Computed values

According to PBEsol, GeSn2SiO8 (Cmm2) (lattice fixed to that of HfSn2SiO8) has a theoretical direct band gap of 0.680 eV.

According to LDA, ReMn2Si (Fm-3m) has a lowest optical phonon frequency at Γ (imaginary shown as negative) of 183.2 cm^-1.